Relaxed structures from a DFT study of these cases:
- the reaction RuO4 → RuO3* + O* at a full inhibitor layer of (dimethylamino)dimethyl(octyl)silane (bound by SiMe2(nOct)(NMe2) → SiC12H28N* + ½ H2; 1.1 per nm²) on bare TiN(100)
- the reaction RuO4 → RuO3* + O* at a full inhibitor layer of (dimethylamino)dimethyl(octyl)silane (bound by SiMe2(nOct)(NMe2) → SiC12H28N* + ½ H2; 1.1 per nm²), less one molecule per cell, on bare TiN(100)

They can include metastable forms and reference structures, such as a clean host or a free molecule. Learned potentials proposed many of the starting structures, and made any amorphous part.

A slab (C24H56N82O4RuSi2Ti80), relaxed in r2SCAN+rVV10 with the first 80 atoms held:
249
Lattice="13.3585 0 0 0 13.3585 0 0 0 30" pbc="T T F"
N 0 0 6
N 6.679 0 6
Ti 4.676 0.668 6
Ti 11.355 0.668 6
N 2.672 1.336 6
N 9.351 1.336 6
Ti 0.668 2.004 6
Ti 7.347 2.004 6
N 5.343 2.672 6
N 12.023 2.672 6
Ti 3.34 3.34 6
Ti 10.019 3.34 6
N 1.336 4.008 6
N 8.015 4.008 6
Ti 6.011 4.676 6
Ti 12.691 4.676 6
N 4.008 5.343 6
N 10.687 5.343 6
Ti 2.004 6.011 6
Ti 8.683 6.011 6
N 0 6.679 6
N 6.679 6.679 6
Ti 4.676 7.347 6
Ti 11.355 7.347 6
N 2.672 8.015 6
N 9.351 8.015 6
Ti 0.668 8.683 6
Ti 7.347 8.683 6
N 5.343 9.351 6
N 12.023 9.351 6
Ti 3.34 10.019 6
Ti 10.019 10.019 6
N 1.336 10.687 6
N 8.015 10.687 6
Ti 6.011 11.355 6
Ti 12.691 11.355 6
N 4.008 12.023 6
N 10.687 12.023 6
Ti 2.004 12.691 6
Ti 8.683 12.691 6
Ti 0 0 8.112
Ti 6.679 0 8.112
N 4.676 0.668 8.112
N 11.355 0.668 8.112
Ti 2.672 1.336 8.112
Ti 9.351 1.336 8.112
N 0.668 2.004 8.112
N 7.347 2.004 8.112
Ti 5.343 2.672 8.112
Ti 12.023 2.672 8.112
N 3.34 3.34 8.112
N 10.019 3.34 8.112
Ti 1.336 4.008 8.112
Ti 8.015 4.008 8.112
N 6.011 4.676 8.112
N 12.691 4.676 8.112
Ti 4.008 5.343 8.112
Ti 10.687 5.343 8.112
N 2.004 6.011 8.112
N 8.683 6.011 8.112
Ti 0 6.679 8.112
Ti 6.679 6.679 8.112
N 4.676 7.347 8.112
N 11.355 7.347 8.112
Ti 2.672 8.015 8.112
Ti 9.351 8.015 8.112
N 0.668 8.683 8.112
N 7.347 8.683 8.112
Ti 5.343 9.351 8.112
Ti 12.023 9.351 8.112
N 3.34 10.019 8.112
N 10.019 10.019 8.112
Ti 1.336 10.687 8.112
Ti 8.015 10.687 8.112
N 6.011 11.355 8.112
N 12.691 11.355 8.112
Ti 4.008 12.023 8.112
Ti 10.687 12.023 8.112
N 2.004 12.691 8.112
N 8.683 12.691 8.112
N 0.003 0.008 10.245
N 6.683 0.004 10.228
Ti 4.687 0.683 10.237
Ti 11.367 0.694 10.215
N 2.667 1.342 10.249
N 9.351 1.336 10.244
Ti 7.35 2.045 10.206
Ti 0.649 2.057 10.219
N 12.019 2.673 10.235
Ti 3.338 3.349 10.236
Ti 10.048 3.372 10.224
N 1.337 4.008 10.238
N 8.023 4.01 10.247
Ti 6.022 4.652 10.213
N 10.688 5.344 10.242
N 4.003 5.352 10.247
Ti 1.951 5.984 10.218
Ti 8.699 5.979 10.222
N -0.001 6.676 10.237
N 6.689 6.68 10.236
Ti 11.387 7.301 10.229
Ti 4.677 7.357 10.238
N 2.67 8.009 10.245
Ti 0.657 8.663 10.23
Ti 7.346 8.721 10.215
N 5.343 9.348 10.245
N 12.013 9.34 10.248
Ti 3.357 10.031 10.237
Ti 10.003 10.021 10.24
N 1.335 10.68 10.237
Ti 6.018 11.332 10.219
Ti 12.683 11.345 10.228
N 4.013 12.032 10.229
Ti 2.004 12.692 10.228
Ti 8.672 12.651 10.225
N 5.34 2.674 10.259
Ti 12.685 4.672 10.31
N 9.358 8.006 10.252
N 8.013 10.686 10.253
N 10.687 12.029 10.25
Ti 6.68 0.004 12.209
Ti 2.689 1.326 12.237
Ti 9.347 1.323 12.216
Ti 4.017 5.355 12.25
Ti 6.672 6.686 12.211
Ti 2.693 8.029 12.232
Ti 9.359 8.034 12.24
Ti 1.338 10.7 12.236
Ti 4 12.03 12.246
Ti 10.668 12.01 12.246
Ti 0.006 13.338 12.229
N 0.684 1.971 12.31
N 7.366 1.979 12.268
N 9.983 3.31 12.326
N 5.998 4.701 12.293
N 12.682 4.672 12.303
N 2.033 6.03 12.312
N 11.342 7.371 12.325
N 7.36 8.661 12.287
Ti 5.351 9.359 12.347
Ti 12.025 9.372 12.258
N 5.993 11.382 12.287
N 4.686 0.677 12.38
N 11.349 0.652 12.362
Ti 5.375 2.68 12.362
N 3.357 3.336 12.362
Ti 7.996 3.987 12.439
N 8.669 6.014 12.384
N 4.681 7.354 12.382
N 0.675 8.691 12.355
N 3.34 10.025 12.371
N 10.006 10.017 12.39
N 12.688 11.359 12.376
N 1.998 12.7 12.382
N 8.674 12.69 12.396
Ti 7.987 10.671 12.464
Ti 12.007 2.606 12.674
Ti 1.371 3.985 12.661
Ti 10.62 5.354 12.678
Ti 0.027 6.724 12.69
Ru 12.752 4.661 14.283
O 12.077 2.733 14.409
O 1.324 4.011 14.415
O 10.797 5.267 14.408
O 0.026 6.609 14.439
H 3.256 11.791 14.395
H 7.394 1.179 14.528
C 7.349 3.729 14.532
H 4.915 5.579 14.494
H 7.207 7.833 14.542
H 11.651 9.987 14.5
H 1.224 10.259 14.499
H 4.978 12.312 14.495
N 6.112 2.856 14.613
N 5.958 9.536 14.596
C 7.198 10.424 14.571
H 3.235 4.884 14.665
H 3.108 8.543 14.676
H 5.678 0.805 14.863
H 7.097 4.741 14.88
H 9.484 8.563 14.931
H 6.908 11.434 14.89
H 3.342 1.879 15.023
H 5.507 7.504 14.981
H 12.721 8.668 15.048
C 4.146 11.848 15.031
H 10.008 1.317 15.136
C 6.492 1.502 15.057
H 10.747 7.329 15.068
C 6.337 8.2 15.097
H 8.113 3.348 15.221
C 4.196 5.083 15.157
H 7.892 10.056 15.34
H 8.931 12.403 15.314
C 12.147 9.54 15.381
H 1.163 1.43 15.523
C 10.137 8.028 15.643
C 1.178 10.455 15.586
H 10.662 12.309 15.635
H 12.324 0.771 15.71
C 3.258 8.911 15.702
Si 4.661 10.17 15.671
H 12.724 11.598 15.735
Si 4.941 3.504 15.815
H 1.695 11.401 15.762
H 3.875 12.533 15.838
C 3.663 2.163 16.039
H 3.979 5.789 15.962
C 13.074 10.595 15.994
C 9.716 12.72 16.005
C 9.781 0.877 16.12
H 6.731 1.464 16.128
H 8.658 6.508 16.107
H 6.64 8.227 16.15
H 3.629 8.042 16.258
H 1.248 8.422 16.264
C 11.052 9.042 16.316
C 1.894 9.306 16.292
H 8.804 1.263 16.418
H 4.143 1.274 16.462
C 1.312 1.493 16.61
H 2.044 3.494 16.573
C 9.297 7.226 16.625
H 10.475 9.886 16.716
C 12.235 0.897 16.795
H 1.634 0.496 16.947
C 2.42 2.508 16.859
H 13.064 2.862 16.89
H 10.822 2.492 17.038
H 9.52 12.253 16.975
C 10.827 1.399 17.099
H 13.017 10.534 17.088
C 13.334 1.855 17.23
H 8.67 7.872 17.248
H 11.536 8.563 17.177
H 12.398 13.271 17.249
H 6.52 4.694 17.333
H 9.949 6.652 17.288
H 2.01 9.573 17.35
C 5.813 3.867 17.428
C 5.323 10.403 17.403
H 6.168 11.095 17.414
H 6.36 3.007 17.821
H 2.672 2.545 17.926
H 5.646 9.469 17.866
H 4.54 10.827 18.038
H 10.539 1.136 18.124
H 5.068 4.149 18.178
H 0.048 1.897 18.324

A slab (C24H56N82O4RuSi2Ti80), relaxed in r2SCAN+rVV10 with the first 80 atoms held:
249
Lattice="13.3585 0 0 0 13.3585 0 0 0 30" pbc="T T F"
N 0 0 6
N 6.679 0 6
Ti 4.676 0.668 6
Ti 11.355 0.668 6
N 2.672 1.336 6
N 9.351 1.336 6
Ti 0.668 2.004 6
Ti 7.347 2.004 6
N 5.343 2.672 6
N 12.023 2.672 6
Ti 3.34 3.34 6
Ti 10.019 3.34 6
N 1.336 4.008 6
N 8.015 4.008 6
Ti 6.011 4.676 6
Ti 12.691 4.676 6
N 4.008 5.343 6
N 10.687 5.343 6
Ti 2.004 6.011 6
Ti 8.683 6.011 6
N 0 6.679 6
N 6.679 6.679 6
Ti 4.676 7.347 6
Ti 11.355 7.347 6
N 2.672 8.015 6
N 9.351 8.015 6
Ti 0.668 8.683 6
Ti 7.347 8.683 6
N 5.343 9.351 6
N 12.023 9.351 6
Ti 3.34 10.019 6
Ti 10.019 10.019 6
N 1.336 10.687 6
N 8.015 10.687 6
Ti 6.011 11.355 6
Ti 12.691 11.355 6
N 4.008 12.023 6
N 10.687 12.023 6
Ti 2.004 12.691 6
Ti 8.683 12.691 6
Ti 0 0 8.112
Ti 6.679 0 8.112
N 4.676 0.668 8.112
N 11.355 0.668 8.112
Ti 2.672 1.336 8.112
Ti 9.351 1.336 8.112
N 0.668 2.004 8.112
N 7.347 2.004 8.112
Ti 5.343 2.672 8.112
Ti 12.023 2.672 8.112
N 3.34 3.34 8.112
N 10.019 3.34 8.112
Ti 1.336 4.008 8.112
Ti 8.015 4.008 8.112
N 6.011 4.676 8.112
N 12.691 4.676 8.112
Ti 4.008 5.343 8.112
Ti 10.687 5.343 8.112
N 2.004 6.011 8.112
N 8.683 6.011 8.112
Ti 0 6.679 8.112
Ti 6.679 6.679 8.112
N 4.676 7.347 8.112
N 11.355 7.347 8.112
Ti 2.672 8.015 8.112
Ti 9.351 8.015 8.112
N 0.668 8.683 8.112
N 7.347 8.683 8.112
Ti 5.343 9.351 8.112
Ti 12.023 9.351 8.112
N 3.34 10.019 8.112
N 10.019 10.019 8.112
Ti 1.336 10.687 8.112
Ti 8.015 10.687 8.112
N 6.011 11.355 8.112
N 12.691 11.355 8.112
Ti 4.008 12.023 8.112
Ti 10.687 12.023 8.112
N 2.004 12.691 8.112
N 8.683 12.691 8.112
N 0.003 0.009 10.247
N 6.685 0.005 10.23
Ti 4.684 0.682 10.239
Ti 11.367 0.69 10.223
N 9.352 1.337 10.243
Ti 7.35 2.046 10.209
Ti 0.647 2.054 10.224
N 12.019 2.672 10.234
Ti 3.339 3.348 10.24
Ti 10.051 3.373 10.223
N 1.337 4.006 10.239
N 8.023 4.009 10.244
Ti 6.021 4.652 10.213
N 10.688 5.343 10.239
N 4.002 5.351 10.248
Ti 1.952 5.984 10.22
Ti 8.699 5.974 10.219
N 0 6.676 10.238
N 6.688 6.68 10.235
Ti 11.386 7.295 10.219
Ti 4.676 7.357 10.239
N 2.67 8.009 10.249
N 9.357 8.006 10.247
Ti 0.663 8.661 10.22
Ti 7.34 8.719 10.211
N 5.342 9.348 10.248
N 12.014 9.341 10.248
Ti 3.36 10.031 10.238
Ti 10.002 10.028 10.234
N 1.334 10.681 10.242
N 8.012 10.685 10.246
Ti 6.016 11.333 10.218
Ti 12.678 11.353 10.231
N 4.012 12.032 10.231
Ti 2.004 12.693 10.228
Ti 8.679 12.65 10.225
N 2.666 1.342 10.251
N 5.34 2.674 10.264
Ti 12.683 4.67 10.307
N 10.688 12.029 10.251
Ti 6.68 0.001 12.207
Ti 2.691 1.324 12.24
Ti 9.348 1.321 12.215
Ti 6.668 6.688 12.209
Ti 2.696 8.028 12.235
Ti 9.356 8.03 12.225
Ti 12.019 9.368 12.238
Ti 1.337 10.694 12.234
Ti 0.003 13.34 12.235
N 0.679 1.97 12.316
N 7.368 1.982 12.275
N 9.983 3.313 12.319
N 6 4.7 12.29
N 12.697 4.678 12.298
Ti 4.014 5.353 12.253
N 2.033 6.03 12.318
N 11.338 7.373 12.316
N 7.36 8.659 12.281
N 5.994 11.381 12.286
Ti 3.999 12.03 12.251
Ti 10.67 11.998 12.269
N 4.691 0.677 12.387
N 11.349 0.652 12.355
Ti 5.384 2.678 12.367
N 3.355 3.337 12.37
Ti 8.006 3.997 12.434
N 8.668 6.019 12.372
N 4.681 7.354 12.388
N 0.675 8.693 12.36
Ti 5.351 9.364 12.352
N 3.338 10.024 12.385
N 10.01 10.006 12.389
Ti 7.99 10.665 12.438
N 12.691 11.351 12.386
N 1.998 12.698 12.38
N 8.671 12.69 12.379
Ti 11.997 2.622 12.686
Ti 1.374 3.976 12.659
Ti 10.632 5.357 12.688
Ti 0.024 6.741 12.666
Ru 12.643 4.628 14.279
O 11.99 2.707 14.434
O 1.24 4.001 14.402
O 10.724 5.295 14.432
O 13.315 6.563 14.397
H 4.934 12.41 14.442
H 7.51 1.272 14.534
C 7.385 3.808 14.531
H 4.886 5.595 14.499
H 7.166 7.818 14.53
C 7.254 10.423 14.549
H 3.229 11.817 14.456
N 5.993 9.571 14.592
N 6.18 2.903 14.655
H 3.236 4.836 14.667
H 9.528 11.662 14.682
H 7.112 4.824 14.847
H 1.641 10.032 14.817
H 11.282 11.994 14.807
H 10.045 0.79 14.918
H 10.639 7.72 14.94
H 12.681 9.073 14.914
H 7.009 11.438 14.898
H 5.849 0.839 15.015
H 5.476 7.567 15.05
H 3.321 8.325 15.007
C 4.16 11.91 15.031
C 6.642 1.582 15.12
H 3.574 1.777 15.052
C 6.336 8.233 15.113
H 8.171 3.473 15.221
C 4.184 5.077 15.165
H 12.512 0.602 15.292
H 1.349 1.318 15.314
H 7.96 10.013 15.283
C 10.316 12.052 15.33
Si 4.745 10.261 15.679
C 10.015 0.113 15.784
Si 4.993 3.536 15.848
C 3.297 9.072 15.814
H 9.981 9.115 15.815
C 1.911 9.733 15.843
H 3.916 12.596 15.845
H 8.638 6.921 15.949
C 10.428 8.12 15.94
H 3.935 5.786 15.959
H 1.023 7.784 16.001
C 12.771 9.161 16.009
C 3.785 2.133 16.075
H 8.999 0.157 16.188
H 6.967 1.603 16.169
H 6.684 8.274 16.152
H 10.397 11.365 16.177
H 12.555 10.207 16.26
C 12.459 0.453 16.377
C 1.457 1.293 16.409
C 0.841 8.792 16.383
H 1.923 10.663 16.425
H 2.031 3.345 16.481
H 4.305 1.302 16.566
C 9.44 7.191 16.643
H 12.789 12.784 16.579
H 1.871 0.307 16.662
H 12.198 7.219 16.692
C 11.763 8.224 16.666
H 3.428 8.489 16.736
C 11.01 0.644 16.814
C 2.453 2.383 16.783
H 13.063 2.452 16.809
H 9.947 6.247 16.864
C 0.071 1.439 17.008
H 10.822 1.712 16.957
H 6.543 4.813 17.318
C 5.857 3.973 17.447
C 5.468 10.546 17.38
H 6.281 11.275 17.361
H 0.935 8.742 17.475
H 11.614 8.533 17.707
H 8.377 8.757 17.709
H 10.84 0.155 17.781
H 5.847 9.631 17.838
H 2.604 2.41 17.868
H 6.425 3.14 17.866
C 8.846 7.789 17.913
H 4.686 10.939 18.037
H 0.102 1.312 18.097
H 5.108 4.265 18.189
H 8.088 7.135 18.351
H 9.61 7.956 18.675

A slab (C24H56N82O4RuSi2Ti80), relaxed in r2SCAN+rVV10 with the first 80 atoms held:
249
Lattice="13.3585 0 0 0 13.3585 0 0 0 30" pbc="T T F"
N 0 0 6
N 6.679 0 6
Ti 4.676 0.668 6
Ti 11.355 0.668 6
N 2.672 1.336 6
N 9.351 1.336 6
Ti 0.668 2.004 6
Ti 7.347 2.004 6
N 5.343 2.672 6
N 12.023 2.672 6
Ti 3.34 3.34 6
Ti 10.019 3.34 6
N 1.336 4.008 6
N 8.015 4.008 6
Ti 6.011 4.676 6
Ti 12.691 4.676 6
N 4.008 5.343 6
N 10.687 5.343 6
Ti 2.004 6.011 6
Ti 8.683 6.011 6
N 0 6.679 6
N 6.679 6.679 6
Ti 4.676 7.347 6
Ti 11.355 7.347 6
N 2.672 8.015 6
N 9.351 8.015 6
Ti 0.668 8.683 6
Ti 7.347 8.683 6
N 5.343 9.351 6
N 12.023 9.351 6
Ti 3.34 10.019 6
Ti 10.019 10.019 6
N 1.336 10.687 6
N 8.015 10.687 6
Ti 6.011 11.355 6
Ti 12.691 11.355 6
N 4.008 12.023 6
N 10.687 12.023 6
Ti 2.004 12.691 6
Ti 8.683 12.691 6
Ti 0 0 8.112
Ti 6.679 0 8.112
N 4.676 0.668 8.112
N 11.355 0.668 8.112
Ti 2.672 1.336 8.112
Ti 9.351 1.336 8.112
N 0.668 2.004 8.112
N 7.347 2.004 8.112
Ti 5.343 2.672 8.112
Ti 12.023 2.672 8.112
N 3.34 3.34 8.112
N 10.019 3.34 8.112
Ti 1.336 4.008 8.112
Ti 8.015 4.008 8.112
N 6.011 4.676 8.112
N 12.691 4.676 8.112
Ti 4.008 5.343 8.112
Ti 10.687 5.343 8.112
N 2.004 6.011 8.112
N 8.683 6.011 8.112
Ti 0 6.679 8.112
Ti 6.679 6.679 8.112
N 4.676 7.347 8.112
N 11.355 7.347 8.112
Ti 2.672 8.015 8.112
Ti 9.351 8.015 8.112
N 0.668 8.683 8.112
N 7.347 8.683 8.112
Ti 5.343 9.351 8.112
Ti 12.023 9.351 8.112
N 3.34 10.019 8.112
N 10.019 10.019 8.112
Ti 1.336 10.687 8.112
Ti 8.015 10.687 8.112
N 6.011 11.355 8.112
N 12.691 11.355 8.112
Ti 4.008 12.023 8.112
Ti 10.687 12.023 8.112
N 2.004 12.691 8.112
N 8.683 12.691 8.112
N 0.004 0.01 10.247
N 6.684 0.004 10.23
Ti 4.685 0.679 10.242
Ti 11.37 0.695 10.218
N 2.667 1.341 10.25
N 9.353 1.338 10.242
Ti 7.349 2.046 10.207
Ti 0.649 2.054 10.227
N 12.02 2.674 10.235
Ti 3.338 3.345 10.239
Ti 10.049 3.375 10.225
N 1.337 4.007 10.239
N 8.023 4.008 10.248
Ti 6.022 4.65 10.213
N 4.002 5.35 10.248
N 10.688 5.343 10.24
Ti 1.951 5.984 10.221
Ti 8.698 5.973 10.219
N 0 6.675 10.237
N 6.688 6.678 10.235
Ti 11.387 7.294 10.216
Ti 4.675 7.356 10.239
N 2.671 8.009 10.249
N 9.358 8.006 10.244
Ti 0.664 8.658 10.22
Ti 7.34 8.72 10.208
N 5.343 9.348 10.248
N 12.014 9.341 10.246
Ti 3.36 10.029 10.238
Ti 10.001 10.027 10.228
N 1.335 10.68 10.242
N 8.013 10.686 10.248
Ti 6.019 11.332 10.22
Ti 12.684 11.355 10.224
N 4.012 12.03 10.233
Ti 2.004 12.695 10.228
Ti 8.676 12.654 10.223
N 5.34 2.672 10.26
Ti 12.682 4.673 10.31
N 10.688 12.031 10.251
Ti 2.692 1.321 12.243
Ti 9.346 1.325 12.212
Ti 6.669 6.684 12.21
Ti 2.696 8.028 12.238
Ti 9.355 8.029 12.219
Ti 12.017 9.37 12.23
Ti 1.334 10.695 12.23
Ti 0.005 13.339 12.239
Ti 6.679 13.356 12.212
N 0.68 1.974 12.315
N 7.369 1.981 12.271
N 9.982 3.315 12.326
N 5.999 4.697 12.292
N 12.695 4.673 12.301
Ti 4.016 5.352 12.252
N 2.031 6.032 12.319
N 11.337 7.379 12.314
N 7.364 8.658 12.269
Ti 5.362 9.354 12.349
N 5.995 11.378 12.29
Ti 3.997 12.023 12.253
Ti 10.676 12.007 12.251
N 4.691 0.671 12.386
N 11.348 0.654 12.358
Ti 5.385 2.671 12.363
N 3.352 3.337 12.366
Ti 8.001 3.996 12.448
N 8.667 6.019 12.376
N 4.683 7.351 12.386
N 0.672 8.697 12.362
N 3.338 10.019 12.382
N 10.015 10.01 12.396
Ti 8.003 10.676 12.445
N 12.689 11.352 12.386
N 1.999 12.695 12.379
N 8.678 12.69 12.395
Ti 11.998 2.617 12.692
Ti 1.379 3.983 12.656
Ti 10.632 5.362 12.694
Ti 0.018 6.74 12.683
Ru 12.647 4.679 14.284
O 12.018 2.732 14.43
O 1.241 4.04 14.396
O 10.725 5.326 14.434
O 13.31 6.614 14.42
H 7.561 1.269 14.544
C 7.336 3.777 14.546
H 4.891 5.495 14.493
H 7.327 7.815 14.524
C 7.274 10.399 14.532
H 3.188 11.626 14.477
H 4.868 12.288 14.486
N 6.152 2.839 14.635
N 6.051 9.501 14.583
H 3.195 4.861 14.709
H 3.468 1.769 14.761
H 5.894 0.747 14.905
H 7.025 4.78 14.867
H 3.405 8.161 14.915
H 7.004 11.396 14.907
H 1.131 1.355 14.954
H 5.631 7.457 14.966
H 12.228 0.259 15.072
C 6.644 1.52 15.084
C 6.451 8.168 15.079
H 1.571 9.69 15.099
C 4.109 11.744 15.059
C 4.176 5.016 15.174
H 8.018 10 15.228
H 8.112 3.456 15.254
H 9.816 12.375 15.356
H 10.491 7.915 15.669
Si 4.772 10.111 15.678
C 3.661 1.995 15.824
Si 4.892 3.402 15.793
C 3.423 8.816 15.798
H 12.603 8.904 15.824
H 8.72 6.222 15.893
H 3.844 12.395 15.894
H 1.819 0.094 15.986
C 1.338 1.083 16
H 4.016 5.723 15.992
H 6.754 8.192 16.133
C 2.021 9.386 16.057
H 12.946 12.333 16.06
C 12.444 13.311 16.106
H 4.186 1.112 16.204
H 6.901 1.515 16.152
H 1.133 7.435 16.204
H 10.742 11.158 16.224
H 1.888 3.108 16.416
H 9.078 8.692 16.372
C 10.193 12.099 16.353
C 2.319 2.114 16.551
C 9.862 7.953 16.568
H 3.691 8.151 16.63
C 0.017 0.98 16.736
H 12.88 1.956 16.728
C 1.104 8.385 16.747
H 2.073 10.301 16.663
C 9.225 6.587 16.79
C 13.019 8.851 16.839
H 10.625 0.784 16.88
C 11.139 13.173 16.873
H 9.98 5.838 17.034
H 8.368 11.08 16.982
H 12.202 6.919 17.308
H 12.981 9.87 17.25
C 9.024 11.887 17.307
H 6.43 4.448 17.441
C 5.446 10.43 17.392
H 6.078 11.319 17.423
H 8.423 12.797 17.394
C 5.645 3.69 17.478
H 2.469 1.957 17.626
H 8.506 6.629 17.614
C 12.154 7.941 17.703
H 0.196 0.712 17.785
H 1.495 8.198 17.756
C 10.699 8.405 17.77
H 6.021 9.595 17.798
H 6.069 2.786 17.919
H 10.69 9.497 17.853
H 11.373 12.945 17.921
H 4.602 10.603 18.067
H 4.866 4.048 18.158
H 9.388 11.639 18.307
H 12.584 7.908 18.71
H 10.225 8.029 18.683

A slab (C24H56N82O4RuSi2Ti80), relaxed in r2SCAN+rVV10 with the first 80 atoms held:
249
Lattice="13.3585 0 0 0 13.3585 0 0 0 30" pbc="T T F"
N 0 0 6
N 6.679 0 6
Ti 4.676 0.668 6
Ti 11.355 0.668 6
N 2.672 1.336 6
N 9.351 1.336 6
Ti 0.668 2.004 6
Ti 7.347 2.004 6
N 5.343 2.672 6
N 12.023 2.672 6
Ti 3.34 3.34 6
Ti 10.019 3.34 6
N 1.336 4.008 6
N 8.015 4.008 6
Ti 6.011 4.676 6
Ti 12.691 4.676 6
N 4.008 5.343 6
N 10.687 5.343 6
Ti 2.004 6.011 6
Ti 8.683 6.011 6
N 0 6.679 6
N 6.679 6.679 6
Ti 4.676 7.347 6
Ti 11.355 7.347 6
N 2.672 8.015 6
N 9.351 8.015 6
Ti 0.668 8.683 6
Ti 7.347 8.683 6
N 5.343 9.351 6
N 12.023 9.351 6
Ti 3.34 10.019 6
Ti 10.019 10.019 6
N 1.336 10.687 6
N 8.015 10.687 6
Ti 6.011 11.355 6
Ti 12.691 11.355 6
N 4.008 12.023 6
N 10.687 12.023 6
Ti 2.004 12.691 6
Ti 8.683 12.691 6
Ti 0 0 8.112
Ti 6.679 0 8.112
N 4.676 0.668 8.112
N 11.355 0.668 8.112
Ti 2.672 1.336 8.112
Ti 9.351 1.336 8.112
N 0.668 2.004 8.112
N 7.347 2.004 8.112
Ti 5.343 2.672 8.112
Ti 12.023 2.672 8.112
N 3.34 3.34 8.112
N 10.019 3.34 8.112
Ti 1.336 4.008 8.112
Ti 8.015 4.008 8.112
N 6.011 4.676 8.112
N 12.691 4.676 8.112
Ti 4.008 5.343 8.112
Ti 10.687 5.343 8.112
N 2.004 6.011 8.112
N 8.683 6.011 8.112
Ti 0 6.679 8.112
Ti 6.679 6.679 8.112
N 4.676 7.347 8.112
N 11.355 7.347 8.112
Ti 2.672 8.015 8.112
Ti 9.351 8.015 8.112
N 0.668 8.683 8.112
N 7.347 8.683 8.112
Ti 5.343 9.351 8.112
Ti 12.023 9.351 8.112
N 3.34 10.019 8.112
N 10.019 10.019 8.112
Ti 1.336 10.687 8.112
Ti 8.015 10.687 8.112
N 6.011 11.355 8.112
N 12.691 11.355 8.112
Ti 4.008 12.023 8.112
Ti 10.687 12.023 8.112
N 2.004 12.691 8.112
N 8.683 12.691 8.112
N 0.003 0.009 10.244
N 6.685 0.005 10.229
Ti 4.686 0.68 10.238
Ti 11.368 0.697 10.215
N 2.667 1.342 10.248
N 9.352 1.338 10.245
Ti 7.35 2.046 10.21
Ti 0.647 2.056 10.22
N 12.019 2.674 10.234
Ti 3.338 3.35 10.238
Ti 10.05 3.374 10.227
N 1.336 4.007 10.239
N 8.022 4.009 10.248
Ti 6.02 4.652 10.213
N 10.687 5.343 10.242
N 4.002 5.351 10.244
Ti 1.952 5.983 10.221
Ti 8.697 5.974 10.222
N 0 6.675 10.239
N 6.688 6.68 10.235
Ti 11.386 7.294 10.222
Ti 4.677 7.356 10.24
N 2.672 8.01 10.249
N 9.357 8.005 10.247
Ti 0.664 8.661 10.22
Ti 7.341 8.722 10.213
N 12.015 9.339 10.247
Ti 3.36 10.031 10.24
Ti 10.001 10.023 10.229
N 1.336 10.68 10.241
N 8.014 10.686 10.248
Ti 6.019 11.333 10.219
Ti 12.684 11.35 10.224
N 4.013 12.031 10.23
N 10.688 12.03 10.248
Ti 2.005 12.692 10.226
Ti 8.674 12.652 10.222
N 5.34 2.673 10.261
Ti 12.683 4.667 10.313
N 5.343 9.349 10.25
Ti 6.681 0.001 12.208
Ti 2.689 1.327 12.235
Ti 9.348 1.324 12.215
Ti 6.671 6.689 12.209
Ti 2.7 8.03 12.235
Ti 9.356 8.032 12.227
Ti 12.018 9.37 12.237
Ti 1.336 10.694 12.232
Ti 3.997 12.031 12.25
Ti 10.676 12.005 12.242
Ti 0.005 13.339 12.229
N 0.681 1.967 12.305
N 7.366 1.979 12.284
N 9.981 3.309 12.328
N 5.996 4.7 12.284
N 12.684 4.684 12.306
Ti 4.014 5.353 12.256
N 2.032 6.028 12.312
N 11.339 7.372 12.319
N 7.362 8.662 12.285
N 5.997 11.383 12.286
N 11.347 0.646 12.352
N 4.688 0.677 12.385
Ti 5.375 2.672 12.366
N 3.353 3.333 12.36
Ti 7.988 3.99 12.447
N 8.667 6.017 12.384
N 4.683 7.358 12.386
N 0.676 8.693 12.362
Ti 5.358 9.367 12.355
N 3.34 10.025 12.387
N 10.015 10.012 12.394
Ti 8.005 10.674 12.449
N 12.689 11.354 12.385
N 1.998 12.698 12.38
N 8.681 12.69 12.393
Ti 12.007 2.615 12.705
Ti 1.363 3.973 12.665
Ti 10.617 5.355 12.691
Ti 0.03 6.743 12.665
Ru 12.709 4.564 14.284
O 1.294 3.961 14.421
O 10.779 5.261 14.419
H 4.919 5.654 14.438
O 13.346 6.523 14.388
H 4.931 12.426 14.444
O 12.05 2.648 14.452
C 7.314 3.78 14.54
H 3.243 4.906 14.472
H 7.192 7.843 14.542
C 7.275 10.451 14.549
H 3.239 11.801 14.456
H 7.33 1.185 14.567
N 6.088 2.894 14.636
N 6.019 9.595 14.605
H 1.702 10.038 14.841
H 7.062 4.792 14.889
H 10.633 7.795 14.917
H 12.74 9.067 14.898
H 7.026 11.467 14.884
H 3.337 1.741 14.985
C 4.158 5.137 15.032
H 3.381 8.331 15.047
C 4.163 11.921 15.036
H 5.663 0.878 15.126
H 5.509 7.593 15.08
C 6.368 8.261 15.131
C 6.498 1.577 15.162
H 8.088 3.406 15.223
H 7.989 10.054 15.283
Si 4.778 10.287 15.698
Si 4.843 3.556 15.757
H 3.837 5.84 15.803
H 3.904 12.609 15.844
C 3.503 2.267 15.932
C 10.458 8.157 15.938
C 3.348 9.08 15.852
H 10.03 9.167 15.866
C 1.957 9.729 15.868
H 8.65 6.979 15.962
H 1.073 7.776 15.985
C 12.818 9.149 15.994
H 6.86 1.645 16.197
H 2.553 2.739 16.187
H 6.725 8.308 16.167
H 12.592 10.192 16.251
C 0.884 8.778 16.38
H 1.955 10.652 16.461
C 9.477 7.219 16.636
H 12.228 7.191 16.606
C 11.81 8.203 16.634
H 3.752 1.525 16.694
H 9.979 6.264 16.815
H 3.486 8.506 16.778
H 6.728 3.781 17.339
H 5.733 6.061 17.262
C 5.643 3.913 17.43
C 5.517 10.609 17.384
H 6.28 11.39 17.353
H 0.965 8.709 17.473
H 11.691 8.472 17.69
H 8.432 8.748 17.777
H 5.968 9.717 17.825
C 8.93 7.785 17.941
C 5.362 5.315 17.977
H 4.281 5.486 18.05
H 4.727 10.94 18.065
H 5.304 3.162 18.153
H 8.205 7.108 18.394
H 9.721 7.953 18.675
H 6.043 7.706 18.944
H 7.074 5.402 19.272
C 5.997 5.601 19.332
C 5.768 7.041 19.773
H 4.698 7.208 19.948
H 5.601 4.908 20.083
H 6.758 9.518 20.456
H 7.619 7.212 20.833
C 6.564 7.452 21.004
C 6.418 8.935 21.323
H 5.354 9.169 21.448
H 9.061 9.774 21.543
H 6.248 6.856 21.869
H 8.999 8.206 22.345
C 8.697 9.251 22.431
C 7.184 9.393 22.561
H 6.939 10.441 22.761
H 9.209 9.67 23.298
H 6.835 8.827 23.432
